r2SCAN+rVV10 gives PbMg₃O₂(BO₃)₂ [P2₁/c] (without spin polarization) a ΔEf of -2.52 eV/atom. DFT-r2SCAN gives LaIr₂Ga₃ [Cmcm] a ΔEf of -0.75 eV/atom.